Relaxed structures from a DFT study of a Si vacancy near the interface of HfO2/SiO2 on Si(110)

They can include metastable forms and reference structures, such as a clean host or a free molecule. Learned potentials proposed many of the starting structures, and made any amorphous part.

A periodic cell (H4Hf34O130Si121, charge +2), relaxed in r2SCAN:
289
Lattice="10.8885 0 0 0 11.549 0 -0.6497 0.8591 35.8661" pbc="T T T"
Si 6.765 7.668 0.095
Si 8.012 5.613 0.159
Si 7.845 9.795 0.194
Si 2.909 10.186 0.307
Si 6.455 0.181 0.382
Si 2.551 2.042 0.356
Si 6.666 3.724 0.412
Si 2.129 5.916 0.443
Si 1.152 0.136 0.536
Si 8.071 1.83 0.503
Si 1.055 3.827 0.475
O 1.123 7.185 0.875
Si 9.344 5.715 2.147
Si 3.874 5.827 2.12
Si -0.031 7.535 2.079
Si 5.399 7.652 2.089
Si 9.42 9.551 2.056
Si 4.012 9.566 2.248
Si 5.192 0.071 2.305
Si 3.849 1.987 2.317
Si 5.252 3.881 2.28
Si 9.402 1.855 2.399
Si 10.677 3.793 2.405
Si 10.749 11.486 2.44
Si 2.592 5.809 4.147
Si 8.021 5.791 4.116
Si 1.173 7.693 4.128
Si 6.651 7.696 4.101
Si 8.069 9.579 4.065
Si 7.963 1.933 4.234
Si 2.519 1.966 4.241
Si 6.632 3.887 4.19
Si 2.567 9.593 4.155
Si 6.676 11.515 4.156
Si 1.198 3.903 4.267
Si 1.247 11.537 4.278
Si 5.299 7.714 6.048
Si 3.951 1.952 6.106
Si 5.291 3.89 6.119
Si 3.924 5.806 6.101
Si 9.356 5.814 6.073
Si 10.73 7.727 6.085
Si 3.942 9.627 6.085
Si 9.35 9.639 6.072
Si 5.299 11.553 6.073
Si 10.714 11.564 6.132
Si 9.361 1.958 6.151
Si 10.719 3.897 6.184
Si 2.583 1.975 8.033
Si 6.641 3.901 8.044
Si 7.993 5.833 7.996
Si 6.613 7.739 7.996
Si 1.222 7.752 8.015
Si 2.584 9.668 8.028
Si 7.976 9.657 8.011
Si 1.228 11.592 8
Si 6.631 11.598 8.015
Si 8 1.977 8.084
Si 1.215 3.897 8.106
Si 2.578 5.818 8.057
Si 10.701 11.6 9.845
Si 9.419 5.865 9.869
Si -0.136 7.789 9.939
Si 5.247 7.758 9.927
Si 9.354 9.687 9.933
Si 5.264 11.623 9.935
Si 3.892 2.011 9.997
Si 9.407 1.993 9.995
Si -0.154 3.941 10.048
Si 5.307 3.904 9.988
Si 3.912 5.808 10.024
Si 3.905 9.697 10.005
Si 1.121 11.631 11.736
Si 2.373 2.064 11.839
Si 6.852 3.914 11.792
Si 8.092 5.888 11.769
Si 6.705 7.77 11.758
Si 6.667 11.66 11.812
Si 1.233 7.761 11.869
Si 8.037 9.718 11.905
Si 8.105 1.952 11.963
Si 2.547 5.839 11.985
Si 2.512 9.736 11.951
Si 1.029 3.967 12.12
Si 5.376 4.003 13.527
Si 5.152 0.337 13.569
Si 3.834 2.247 13.598
Si 5.393 7.925 13.67
Si 4.093 9.83 13.728
Si -0.137 11.661 13.687
Si 4.081 5.918 13.799
Si 9.272 5.926 13.787
Si -0.086 7.718 13.795
Si 9.494 9.634 13.821
Si 9.21 1.837 14.112
Si 10.437 3.93 14.159
O 1.223 11.855 14.655
H 5.922 0.569 14.791
H 8.254 6.133 14.859
O 6.372 8.311 14.932
O 3.287 2.691 15.128
O 5.633 3.86 15.198
O 0.808 7.755 15.21
O 3.506 5.388 15.283
O 8.75 9.328 15.268
O 8.23 1.436 15.402
O 3.861 9.63 15.359
O 0.236 4.202 15.665
Si 4.106 3.946 15.845
Si 7.273 9.21 15.924
O 6.84 10.764 16.151
Si 1.255 11.525 16.228
O 0.428 10.139 16.358
Si 7.604 0.569 16.649
Si 0.905 8.608 16.577
Si 3.441 9.881 16.88
O 2.713 11.331 16.882
O 0.525 1.131 17.032
Si -0.134 4.496 17.204
O 2.402 8.664 17.197
O 7.192 8.456 17.335
O 4.045 3.866 17.438
O 9.408 5.394 17.375
O 6.522 1.418 17.541
O -0.072 8.046 17.709
O 8.787 11.662 17.667
O 10.417 3.16 18.044
O 1.061 5.252 18.006
O 4.519 9.918 18.091
Si 0.485 1.926 18.412
Si 8.639 5.77 18.725
O 7.048 5.893 18.657
O 1.937 2.33 19.037
Si 6.498 1.83 19.118
O 8.969 7.349 19.192
Hf 6.851 7.959 19.172
Si 10.467 8.029 19.265
O 7.287 3.198 19.354
Hf 3.637 3.736 19.356
Hf 9.113 11.176 19.529
Si 1.242 5.558 19.612
O -0.106 1.034 19.669
O 4.774 7.956 19.697
Si 4.203 9.527 19.654
O 4.993 2.085 19.783
O 2.831 5.609 19.847
O 7.682 9.663 19.876
O 7.252 0.654 19.993
O 0.57 6.993 20.009
O 10.36 9.475 19.998
O 8.996 5.004 20.115
O 2.701 9.839 20.118
O 0.582 4.366 20.488
O 5.01 4.797 20.529
Hf 6.991 4.576 20.748
O 5.174 10.213 20.752
O 6.692 6.732 21.01
Hf 1.579 1.55 21.114
O 2.978 3.024 21.175
Hf 4.478 6.676 21.405
Hf 6.871 10.812 21.601
O 9.008 11.348 21.584
O 3.154 0.55 21.776
Hf 10.098 4.657 21.934
Hf 4.577 2.16 21.995
O 3.098 8.034 22.033
O 6.389 3.104 22.108
O 9.542 7.525 22.093
Hf 2.485 10.068 22.127
O 0.699 11.272 22.052
Hf 9.968 9.495 22.248
O 8.094 5.063 22.569
O 7.74 9.254 22.568
O 9.439 2.866 22.707
O 5.662 12.083 22.682
O 3.368 5.635 22.809
Hf 7.726 7.188 22.774
O 1.011 2.208 22.921
O 0.939 8.853 22.938
O 0.505 5.607 22.968
O 5.593 7.465 23.071
Hf 10.145 0.907 23.322
Hf 1.766 7.05 23.427
O 3.809 10.153 23.735
O 3.731 2.941 23.771
Hf 7.587 2.958 23.788
O 9.733 10.486 23.963
O 8.271 1.038 24.062
O 5.929 4.806 24.454
Hf 3.959 4.895 24.539
Hf 4.868 8.594 24.546
Hf 5.004 11.774 24.642
O 8.306 6.922 24.747
O 6.332 10.24 24.692
Hf 1.897 2.359 24.807
O 3.319 7.25 24.827
O 6.055 1.99 24.867
O 0.197 1.169 25.128
O 2.027 4.342 25.321
O 0.641 6.879 25.302
O 3.162 0.87 25.391
Hf 8.302 10.643 25.524
O 7.944 3.653 25.666
Hf 7.101 5.594 25.961
O 5.836 7.222 25.979
Hf 9.795 7.502 26.062
O 9.862 9.407 26.233
O 4.488 9.408 26.509
O 8.874 12.113 26.641
O 3.812 5.532 26.651
O 5.34 11.973 26.724
Hf 6.49 2.487 26.818
Hf 1.648 5.808 26.831
O 1.596 2.155 27.002
O 7.37 9.877 27.18
Hf -0.114 12.139 27.18
O 4.439 2.678 27.33
O 8.572 6.283 27.274
O 6.211 4.448 27.396
Hf 4.361 7.497 27.368
Hf 3.271 0.949 27.508
O 2.385 7.696 27.524
O 1.702 10.953 27.507
O 0.084 4.682 27.614
O -0.013 7.326 27.854
Hf 5.671 10.313 27.889
Hf 1.055 9.139 28.266
Hf 4.368 4.395 28.41
O 2.406 4.743 28.547
O -0.398 1.835 28.633
O 7.119 1.95 28.603
Hf 1.037 3.174 28.761
O 10.363 10.43 28.787
Hf 9.727 5.832 28.867
O 4.956 8.733 28.913
O 4.902 6.274 28.98
O 4.396 11.654 29.095
O 2.666 2.033 29.397
O 8.138 5.075 29.916
O 1.766 9.035 30.044
O 8.336 11.661 29.993
Si 7.529 1.498 30.089
O 9.736 7.254 30.245
Si 9.707 10.853 30.215
O 4.794 3.567 30.307
O 0.084 4.534 30.258
O 7.159 8.2 30.4
Hf 5.318 7.502 30.529
Hf 4.251 1.4 30.628
O 8.464 2.64 30.837
O 6.187 1.273 30.959
Si 8.641 8.136 31.012
O -0.066 11.771 30.977
Si 8.088 4.155 31.198
O 9.321 9.6 31.176
O 3.992 8.602 31.47
Si 2.4 8.742 31.506
Si 5.177 4.307 31.737
O 4.86 5.863 31.698
Si 0.068 4.269 31.846
O 0.238 2.7 32.023
O 6.772 4.204 32.103
O 1.741 7.375 32.081
O 3.498 12.022 32.204
Si -0.081 1.133 32.293
O 9.343 4.813 32.344
O 8.307 7.38 32.445
O 1.956 9.881 32.558
O 4.393 3.24 32.734
O 1.116 5.016 32.807
O 9.332 1.02 32.931
Si 2.421 11.296 33.138
Si 9.063 6.311 33.337
Si 1.188 6.575 33.333
O 1.102 12.218 33.288
O -0.371 6.872 33.671
Si 4.331 2.982 34.352
Si 8.887 0.928 34.466
O 8.23 6.013 34.658
O 1.973 6.905 34.72
O 2.921 10.984 34.7
O 7.995 11.141 34.683
O 2.778 2.916 34.817
H 5.154 8.494 34.818
O 5.04 1.599 34.85
O 8.198 2.328 34.926
O 5.043 4.303 34.964
H -0.519 4.518 35.183
O 10.246 12.293 35.293

A periodic cell (H4Hf34O130Si121, charge +2), relaxed in r2SCAN:
289
Lattice="10.8885 0 0 0 11.549 0 -0.6497 0.8591 35.8661" pbc="T T T"
O 10.742 7.755 0.049
Si 6.724 7.868 0.07
Si 7.764 10.029 0.131
Si 2.868 10.238 0.232
Si 8.057 5.904 0.275
Si 6.379 0.397 0.4
Si 8.083 1.968 0.398
Si 0.952 3.752 0.442
Si 6.843 3.929 0.364
Si 1.116 0.148 0.454
Si 2.541 2.046 0.665
Si 10.459 7.845 1.727
Si 3.995 5.681 1.95
Si 5.324 7.706 1.996
Si 9.193 9.828 2.084
Si 3.977 9.662 2.208
Si 9.403 2.018 2.315
Si 5.445 3.876 2.292
Si 9.239 5.915 2.283
Si 5.248 0.092 2.373
Si 10.72 0.083 2.392
Si 10.623 4.016 2.377
Si 3.962 2.026 2.476
Si 1.12 7.79 3.766
Si 2.553 5.872 3.924
Si 6.558 7.779 4.062
Si 2.527 9.662 4.085
Si 7.973 9.683 4.111
Si 8.015 2.003 4.217
Si 6.687 3.937 4.248
Si 1.175 3.987 4.216
Si 7.961 5.905 4.219
Si 1.226 11.615 4.234
Si 6.666 11.627 4.227
Si 2.503 2.047 4.288
Si 10.758 7.791 5.898
Si 3.865 5.891 5.965
Si 5.241 7.796 6.016
Si 3.89 9.708 6.046
Si 9.348 9.683 6.041
Si 9.379 2.024 6.138
Si 5.248 3.972 6.097
Si 9.355 5.911 6.097
Si 5.248 11.643 6.095
Si 10.707 11.621 6.102
Si 3.909 2.037 6.156
Si 10.709 3.981 6.155
Si 1.204 7.816 7.902
Si 7.977 2.045 8.05
Si 6.617 3.978 8.018
Si 2.561 5.883 7.974
Si 7.977 5.91 8.004
Si 6.58 7.802 7.963
Si 2.563 9.729 8.005
Si 7.964 9.708 7.983
Si 1.205 11.646 7.985
Si 6.616 11.655 8.007
Si 2.545 2.041 8.06
Si 1.191 3.971 8.086
Si 10.67 11.651 9.824
Si 9.394 5.928 9.873
Si -0.149 7.844 9.862
Si 5.231 7.811 9.906
Si 9.329 9.733 9.912
Si 5.254 11.673 9.93
Si 3.879 2.063 10
Si 9.38 2.051 9.972
Si -0.181 4.001 10.028
Si 5.292 3.961 9.969
Si 3.892 5.864 9.966
Si 3.889 9.748 9.985
Si 1.098 11.67 11.716
Si 2.348 2.105 11.828
Si 6.837 3.962 11.777
Si 8.074 5.939 11.774
Si 1.215 7.811 11.812
Si 6.678 7.813 11.75
Si 6.654 11.701 11.809
Si 2.526 5.886 11.937
Si 2.502 9.781 11.934
Si 8.02 9.754 11.895
Si 8.091 1.996 11.952
Si 1.009 4.012 12.099
Si 5.349 4.043 13.503
Si 5.138 0.376 13.568
Si 3.813 2.281 13.583
Si 5.369 7.957 13.67
Si 4.081 9.868 13.733
Si -0.147 11.677 13.679
Si 4.051 5.954 13.769
Si 9.264 5.96 13.786
Si -0.092 7.749 13.76
Si 9.472 9.653 13.819
Si 9.203 1.855 14.106
Si 10.419 3.956 14.155
O 1.221 11.846 14.638
H 5.9 0.627 14.792
H 8.26 6.183 14.865
O 6.35 8.308 14.939
O 3.267 2.724 15.107
O 5.606 3.904 15.17
O 3.47 5.416 15.246
O 0.822 7.784 15.159
O 8.728 9.316 15.255
O 8.229 1.437 15.389
O 3.858 9.671 15.361
O 0.217 4.21 15.657
Si 4.08 3.982 15.827
Si 7.254 9.209 15.934
O 6.826 10.77 16.117
Si 1.243 11.526 16.218
O 0.416 10.14 16.342
Si 0.903 8.609 16.549
Si 7.608 0.56 16.64
Si 3.433 9.891 16.891
O 2.691 11.336 16.893
O 0.504 1.145 16.992
Si -0.155 4.488 17.204
O 2.397 8.664 17.173
O 4.028 3.894 17.415
O 9.379 5.374 17.364
O 7.173 8.474 17.353
O 6.544 1.417 17.537
O 8.788 11.621 17.64
O -0.075 8.025 17.668
O 10.401 3.149 18.039
O 1.038 5.246 17.999
O 4.509 9.916 18.101
Si 0.478 1.916 18.392
Si 8.635 5.757 18.729
O 7.042 5.887 18.678
O 1.932 2.317 19.004
Si 6.522 1.814 19.122
O 8.979 7.337 19.17
Hf 6.852 7.941 19.203
Si 10.477 8.012 19.232
Hf 3.652 3.735 19.348
O 7.311 3.18 19.367
Hf 9.123 11.136 19.51
O -0.103 0.999 19.633
Si 1.243 5.55 19.604
O 4.776 7.926 19.692
Si 4.223 9.503 19.669
O 5.011 2.073 19.76
O 2.833 5.584 19.821
O 7.71 9.624 19.913
O 7.265 0.62 19.983
O 0.589 6.998 19.984
O 10.377 9.449 19.975
O 8.997 5.002 20.117
O 2.727 9.82 20.141
O 0.574 4.39 20.506
O 5.019 4.799 20.52
Hf 6.998 4.569 20.753
O 5.224 10.158 20.758
Hf 1.613 1.478 21.07
O 2.99 2.979 21.132
O 6.704 6.747 21.055
Hf 4.503 6.667 21.445
O 9.036 11.303 21.55
Hf 6.912 10.781 21.629
O 3.178 12.057 21.818
Hf 4.591 2.143 21.976
Hf 10.1 4.695 21.957
O 3.094 7.987 22.049
O 0.725 11.223 21.999
O 6.389 3.093 22.102
O 9.54 7.452 22.128
Hf 2.483 10.019 22.153
Hf 9.991 9.446 22.252
O 8.073 5.049 22.564
O 5.662 12.052 22.64
O 9.442 2.908 22.724
O 7.802 9.236 22.655
O 1.008 2.196 22.819
O 3.412 5.599 22.814
Hf 7.737 7.132 22.87
O 0.527 5.57 23.045
O 0.945 8.799 22.961
Hf 10.138 0.907 23.237
O 5.607 7.419 23.159
Hf 1.787 7.007 23.485
O 3.768 2.934 23.731
Hf 7.584 2.938 23.79
O 3.761 10.037 23.797
O 8.221 0.985 23.893
O 9.822 10.525 23.912
O 6.007 4.708 24.519
Hf 4.041 4.876 24.547
O 6.256 10.17 24.637
Hf 4.918 11.712 24.555
Hf 1.882 2.369 24.725
Hf 4.88 8.523 24.672
O 8.357 6.705 24.821
O 6.055 1.895 24.868
O 3.332 7.124 24.88
O 0.164 1.219 25.028
O 3.081 0.845 25.247
O 2.123 4.341 25.304
O 0.693 6.877 25.434
Hf 8.261 10.582 25.371
O 7.98 3.52 25.696
O 9.665 9.239 26.011
Hf 7.175 5.443 26.095
O 5.895 7.117 26.06
Hf 9.789 7.369 26.189
O 8.852 12.073 26.475
O 5.15 11.822 26.607
O 3.966 5.461 26.71
O 4.527 9.274 26.654
Hf 6.472 2.285 26.793
Hf 1.807 5.75 26.824
O 1.578 2.146 26.884
O 7.362 9.931 27.068
Hf -0.153 12.127 27.059
O 4.452 2.569 27.337
Hf 3.196 0.857 27.394
O 8.569 6.203 27.437
O 1.683 10.903 27.354
O 6.326 4.207 27.515
Hf 4.525 7.42 27.534
O 0.144 4.852 27.642
O 2.476 7.586 27.662
Hf 5.754 10.351 27.939
O -0.183 7.56 28.112
Hf 1.148 9.112 28.275
O 6.794 1.167 28.436
Hf 4.439 4.285 28.432
O -0.47 1.851 28.466
O 2.477 4.615 28.509
O -0.506 10.47 28.57
Hf 1.005 3.147 28.668
O 5.465 8.61 28.991
O 4.197 11.479 29.015
Hf 9.768 5.856 29.108
O 5.043 6.142 29.087
O 2.546 1.898 29.287
O 8.152 4.915 29.891
Si 7.318 1.116 29.972
Si 9.695 10.716 30.021
O 8.205 11.318 29.998
O 1.849 9.082 30.067
O 0.102 4.391 30.173
O 8.217 2.371 30.417
O 4.632 3.385 30.357
Hf 4.077 1.227 30.515
Hf 5.552 7.365 30.671
O 9.562 9.357 30.838
O -0.151 11.68 30.821
O 6.006 0.974 30.9
O 9.788 6.849 30.885
Si 8.061 3.842 31.081
O 7.354 7.849 31.334
O 4.084 8.437 31.401
Si 2.493 8.575 31.463
Si 8.95 8.055 31.561
Si -0.049 3.998 31.746
Si 5.138 4.165 31.729
O 4.93 5.736 31.723
O 0.503 2.473 31.841
O 1.812 7.167 31.912
O 6.704 3.854 31.969
O 3.332 11.92 32.126
Si -0.087 1 32.151
O 9.284 4.055 32.155
O 0.885 4.87 32.73
O 2.089 9.598 32.654
O 9.315 1.076 32.805
O 4.224 3.358 32.87
Si 2.353 11.111 33.087
Si 1.362 6.338 33.191
O 9.203 8.37 33.182
O 0.937 11.873 33.218
O 0.239 6.992 34.149
Si 8.889 1.111 34.345
O 2.604 6.183 34.278
Si 4.316 3.342 34.468
Si 9.746 7.711 34.546
O 2.918 10.976 34.658
O 8.104 11.291 34.729
O 8.067 2.444 34.772
H 5.173 8.607 34.753
O 5.241 4.588 34.887
O 8.622 6.634 35.027
O 4.703 1.891 35.073
H -0.492 4.237 35.109
O -0.616 1.228 35.168
O 2.864 3.76 35.279
Si 2.354 5.556 35.75

A periodic cell (H4Hf34O130Si121), relaxed in r2SCAN:
289
Lattice="10.8885 0 0 0 11.549 0 -0.6497 0.8591 35.8661" pbc="T T T"
Si 2.687 9.537 0.041
Si 6.751 7.691 0.148
Si 7.984 5.627 0.2
Si 7.875 9.802 0.211
Si 6.465 0.171 0.402
Si 2.544 1.895 0.364
Si 6.675 3.714 0.425
Si 8.085 1.816 0.522
Si 1.128 3.748 0.491
Si 2.127 5.871 0.475
Si 1.335 11.424 0.515
O 0.976 6.987 0.906
Si 3.892 5.858 2.12
Si 10.809 7.481 2.114
Si 5.335 7.753 2.12
Si 9.444 9.545 2.074
Si 3.893 9.658 2.102
Si 9.315 5.67 2.189
Si 3.874 1.96 2.305
Si 5.235 3.88 2.277
Si 5.191 11.577 2.325
Si 9.451 1.808 2.396
Si 10.689 3.768 2.388
Si 10.831 11.455 2.382
Si 2.597 5.803 4.14
Si 7.989 5.773 4.136
Si 1.191 7.697 4.125
Si 6.648 7.699 4.091
Si 2.604 9.591 4.104
Si 8.078 9.574 4.066
Si 6.697 11.517 4.134
Si 2.529 1.942 4.223
Si 7.998 1.916 4.226
Si 6.632 3.857 4.181
Si 1.213 3.887 4.253
Si 1.252 11.51 4.271
Si 5.307 7.712 6.041
Si 3.952 1.933 6.096
Si 9.381 1.956 6.145
Si 5.29 3.87 6.11
Si 3.936 5.798 6.09
Si 9.363 5.805 6.067
Si 10.74 7.72 6.074
Si 3.942 9.618 6.058
Si 9.364 9.633 6.067
Si 5.312 11.54 6.052
Si 10.729 11.559 6.124
Si 10.735 3.892 6.174
Si 2.591 1.965 8.026
Si 6.647 3.891 8.033
Si 2.592 5.813 8.049
Si 8.001 5.825 7.99
Si 1.232 7.746 8.005
Si 6.62 7.732 7.989
Si 2.598 9.662 8.013
Si 7.986 9.651 8.002
Si 1.235 11.581 7.995
Si 6.636 11.591 8
Si 8.009 1.969 8.07
Si 1.229 3.893 8.097
Si -0.178 11.594 9.841
Si 9.423 5.859 9.865
Si -0.128 7.782 9.93
Si 5.257 7.754 9.923
Si 9.361 9.681 9.926
Si 5.274 11.617 9.925
Si 3.9 2.004 9.989
Si 9.413 1.988 9.984
Si -0.146 3.936 10.036
Si 5.314 3.897 9.98
Si 3.921 5.803 10.016
Si 3.911 9.692 9.995
Si 1.125 11.628 11.734
Si 2.384 2.058 11.836
Si 6.855 3.91 11.789
Si 8.097 5.884 11.766
Si 6.708 7.766 11.76
Si 6.673 11.657 11.806
Si 1.238 7.757 11.865
Si 2.518 9.732 11.943
Si 8.041 9.714 11.897
Si 8.113 1.948 11.955
Si 2.554 5.835 11.978
Si 1.038 3.961 12.109
Si 5.384 3.999 13.528
Si 5.16 0.331 13.564
Si 3.84 2.242 13.598
Si 5.393 7.922 13.667
Si 4.091 9.828 13.719
Si -0.136 11.653 13.683
Si 4.083 5.912 13.793
Si 9.28 5.922 13.781
Si -0.082 7.718 13.787
Si 9.49 9.629 13.812
Si 9.214 1.834 14.1
Si 10.446 3.925 14.145
O 1.218 11.838 14.669
H 5.916 0.558 14.798
H 8.273 6.126 14.865
O 6.358 8.308 14.95
O 3.295 2.682 15.138
O 5.639 3.861 15.208
O 0.803 7.765 15.217
O 3.507 5.385 15.287
O 8.748 9.327 15.27
O 8.236 1.437 15.407
O 3.855 9.645 15.361
O 0.234 4.196 15.668
Si 4.109 3.945 15.839
Si 7.273 9.209 15.92
O 6.843 10.761 16.168
Si 1.246 11.522 16.239
O 0.415 10.142 16.399
Si 7.604 0.574 16.645
Si 0.902 8.609 16.582
Si 3.438 9.885 16.878
O 2.702 11.331 16.904
O 0.52 1.136 17.039
Si -0.142 4.494 17.199
O 2.402 8.665 17.202
O 7.196 8.459 17.34
O 4.044 3.869 17.44
O 9.401 5.395 17.378
O 6.522 1.421 17.544
O -0.063 8.033 17.721
O 8.782 11.673 17.678
O 1.048 5.25 18.012
O 10.407 3.164 18.053
O 4.518 9.921 18.093
Si 0.479 1.932 18.416
Si 8.634 5.775 18.726
O 7.043 5.896 18.662
O 1.931 2.337 19.041
Si 6.494 1.834 19.119
O 8.964 7.353 19.197
Hf 6.846 7.967 19.17
Si 10.465 8.027 19.273
O 7.283 3.201 19.359
Hf 3.635 3.737 19.351
Hf 9.109 11.178 19.531
Si 1.232 5.551 19.615
O -0.111 1.041 19.677
O 4.769 7.962 19.7
Si 4.199 9.534 19.654
O 4.99 2.09 19.785
O 2.821 5.606 19.848
O 7.678 9.668 19.88
O 7.247 0.66 19.999
O 0.557 6.983 20.024
O 10.357 9.475 20.003
O 8.991 5.009 20.116
O 2.698 9.85 20.12
O 0.573 4.356 20.492
O 5.004 4.808 20.525
Hf 6.983 4.584 20.747
O 5.171 10.218 20.752
O 6.686 6.739 21.013
Hf 1.571 1.563 21.121
O 2.974 3.031 21.177
Hf 4.473 6.684 21.411
Hf 6.865 10.821 21.607
O 9.002 11.353 21.587
O 3.145 0.559 21.78
Hf 10.089 4.661 21.935
Hf 4.567 2.171 22.01
O 3.089 8.041 22.025
O 6.379 3.114 22.109
O 9.536 7.535 22.103
Hf 2.48 10.077 22.13
O 0.693 11.28 22.057
Hf 9.961 9.507 22.257
O 8.085 5.069 22.566
O 7.734 9.262 22.571
O 9.434 2.876 22.709
O 5.651 12.088 22.684
O 3.362 5.642 22.809
Hf 7.717 7.195 22.778
O 1.005 2.218 22.927
O 0.934 8.862 22.939
O 0.5 5.61 22.962
O 5.586 7.48 23.072
Hf 10.139 0.916 23.334
Hf 1.76 7.055 23.424
O 3.799 10.158 23.737
O 3.722 2.954 23.776
Hf 7.577 2.968 23.792
O 9.728 10.498 23.968
O 8.263 1.053 24.058
O 5.915 4.817 24.459
Hf 3.946 4.913 24.552
Hf 4.865 8.604 24.559
O 8.295 6.911 24.742
O 6.325 10.247 24.691
Hf 4.994 11.782 24.654
Hf 1.888 2.369 24.823
O 3.317 7.256 24.814
O 6.044 1.999 24.859
O 0.192 1.179 25.132
O 2.018 4.354 25.324
O 0.642 6.883 25.287
O 3.153 0.881 25.394
Hf 8.291 10.64 25.544
O 7.929 3.664 25.666
Hf 7.085 5.601 25.974
O 5.829 7.238 25.983
Hf 9.791 7.481 26.057
O 9.817 9.38 26.22
O 4.483 9.426 26.513
O 8.887 12.111 26.637
O 3.803 5.55 26.655
O 5.338 11.991 26.723
Hf 6.464 2.5 26.82
Hf 1.636 5.823 26.847
O 1.579 2.169 27.008
O 7.351 9.906 27.198
Hf -0.11 12.156 27.201
O 4.424 2.704 27.312
O 8.565 6.28 27.269
O 6.198 4.463 27.407
Hf 4.354 7.512 27.384
Hf 3.26 0.973 27.527
O 2.383 7.715 27.514
O 1.697 10.966 27.52
O 0.077 4.685 27.609
O 0 7.314 27.835
Hf 5.649 10.333 27.915
Hf 1.045 9.144 28.29
Hf 4.355 4.406 28.434
O -0.409 1.859 28.638
O 7.119 1.964 28.586
O 2.394 4.765 28.553
Hf 1.02 3.199 28.791
O 10.356 10.439 28.788
Hf 9.714 5.839 28.884
O 4.947 8.743 28.917
O 4.88 6.288 28.99
O 4.387 11.679 29.086
O 2.672 2.069 29.377
O 8.133 5.091 29.927
O 1.758 9.011 30.046
O 8.332 11.675 29.962
Si 7.533 1.513 30.078
O 0.072 4.587 30.244
O 9.702 7.314 30.185
Si 9.699 10.868 30.226
O 4.797 3.601 30.315
O 7.127 8.229 30.418
Hf 4.257 1.435 30.647
Hf 5.296 7.511 30.561
O 8.458 2.659 30.818
O 6.193 1.282 30.94
Si 8.616 8.156 31.016
O -0.079 11.783 30.973
Si 8.091 4.168 31.216
O 9.295 9.618 31.181
O 3.977 8.621 31.467
Si 2.382 8.773 31.538
O 4.858 5.872 31.713
Si 0.061 4.284 31.839
Si 5.175 4.314 31.77
O 0.238 2.71 31.917
O 6.773 4.217 32.109
O 1.738 7.402 32.112
O 3.518 12.023 32.143
Si -0.06 1.149 32.299
O 9.34 4.808 32.341
O 8.308 7.356 32.419
O 1.94 9.954 32.513
O 4.398 3.226 32.734
O 1.119 5.028 32.777
O 9.365 1.053 32.955
Si 2.474 11.332 33.173
O 1.162 12.29 33.242
Si 9.054 6.325 33.37
Si 1.19 6.574 33.358
O -0.375 6.877 33.652
Si 4.348 2.965 34.378
Si 8.954 0.938 34.517
O 8.213 6.045 34.675
O 1.971 6.846 34.736
O 3.033 11.079 34.655
O 8.051 11.147 34.708
O 5.1 1.604 34.843
O 2.804 2.904 34.83
H 5.169 8.506 34.846
O 8.219 2.331 34.94
O 5.078 4.3 34.945
H -0.463 4.516 35.193
O -0.577 12.338 35.315
